Calculated properties

Compound; Symmetry; System; Functional; Remark; Formation energy for EF in the middle of the band gap [eV]
La3AgSiSe7; P6_3, no. 173; F replacing Se, 2b site at fractional coordinates 1/3, 2/3, 0.24, optimal growth conditions for forming this defect; r2SCAN with HSE06 band edges; -; 1.20
Na2Cu4S3; C2/m, no. 12; missing Cu atom, 4i site at (0.48, 0, 0.62), under the growth conditions most favorable for the defect; r2SCAN with HSE06 band edges; -; -0.30
Hg2(AsO4)F; C2/c, no. 15; missing As atom, in equilibrium with the competing phases the host would decompose into; r2SCAN with HSE06 band edges; further charges may be stable; 3.80
Zr3SiO8; I-42m; F on O's site, site 8i at 0.19 0.19 0.16, in the growth that favours it most; r2SCAN with HSE06 band edges; further charges may be stable; -0.88
Cd3(AsO4)2 (cadmium arsenate); P2_1/c, no. 14; Si replacing As, Wyckoff 4e, fractional coordinates (0.08, 0.64, 0.89), defect formation energy minimized over allowed chemical potentials; r2SCAN with HSE06 band edges; further charges may be stable; 1.46
spurrite Ca5Si2O8(CO3); -; Cl replacing O, Wyckoff 4e, fractional coordinates (0.03, 0.15, 0.62), defect formation energy minimized over allowed chemical potentials; r2SCAN with HSE06 band edges; further charges may be stable; 2.49
CsCuS4; P2_12_12_1, no. 19; P replacing S, 4a position (0.15, 0.36, 0.85), optimal growth conditions for forming this defect; r2SCAN+rVV10 with HSE06 band edges; -; 2.01
BeSnP2; I-42d; Cr on Sn's site, in the growth that favours it most; r2SCAN with HSE06 band edges; further charges may be stable; 1.51
Y3CuO6; P-1, no. 2; missing Cu atom, in equilibrium with the competing phases the host would decompose into; r2SCAN with HSE06 band edges; -; 2.92
C14H12Ag2N8S2; Aea2, no. 41; missing H atom, 8b site (0.06, 0.33, 0.52), in equilibrium with the compound's decomposition products; r2SCAN+rVV10 with HSE06 band edges; further charges may be stable; 0.86
Bi14Mo5O36; C2; interstitial H, in the growth that favours it most; r2SCAN with HSE06 band edges; further charges may be stable; 0.29
α-beryllium chloride; Ibam, no. 72; Ga replacing Be, growth conditions giving the lowest defect formation energy; r2SCAN+rVV10 with HSE06 band edges; -; 1.68
SrMgGe; Pnma, no. 62; B replacing Ge, growth conditions giving the lowest defect formation energy; r2SCAN with HSE06 band edges; -; 2.04
WMoSe4; Cmm2, no. 35; Mo antisite on the W site, growth conditions giving the lowest defect formation energy; r2SCAN+rVV10 with HSE06 band edges; -; -0.03
Sr2ZnSi2O7; P-421m; La on Sr's site, in the growth that favours it most; r2SCAN with HSE06 band edges; further charges may be stable; -0.43
CaMg2N2 (calcium magnesium nitride); P-3m1, no. 164; missing Ca atom, growth conditions giving the lowest defect formation energy; r2SCAN with HSE06 band edges; further charges may be stable; 2.74
K3Na2SnP3; Cmce, no. 64; H interstitial defect, growth conditions giving the lowest defect formation energy; r2SCAN+rVV10 with HSE06 band edges; further charges may be stable; 0.85
ZnMo2O7; P21; interstitial H, in the growth that favours it most; r2SCAN with HSE06 band edges; -; 0.23
MgSnP2; I-42d; Co on Sn's site, in the growth that favours it most; r2SCAN with HSE06 band edges; -; 3.17
N-wollastonite (YSiO2N); C2/c, no. 15; missing Si atom, Wyckoff site 8f, x = 0.22, y = 0.46, z = 0.12, optimal growth conditions for forming this defect; r2SCAN with HSE06 band edges; "further charges may be stable; By its imaginary polar vibration the perfect crystal would distort at 0 K, and these numbers are for the undistorted form"; 5.97
orthorhombic copper zinc silicon selenide; -; Al replacing Si, growth conditions giving the lowest defect formation energy; r2SCAN with HSE06 band edges; -; 0.03
GaN (gallium nitride); -; Li replacing Ga, growth conditions giving the lowest defect formation energy; r2SCAN with HSE06 band edges; further charges may be stable; 3.15
Bi2GeO5; Cmc2_1, no. 36; N replacing O, 4a position (0, 0.42, 0.77), optimal growth conditions for forming this defect; r2SCAN with HSE06 band edges; -; 2.53
Ag3AsSe4; Pmn2_1, no. 31; As antisite on the Se site, 2a position (0, 0.81, 0.05), optimal growth conditions for forming this defect; r2SCAN+rVV10 with HSE06 band edges; further charges may be stable; 1.27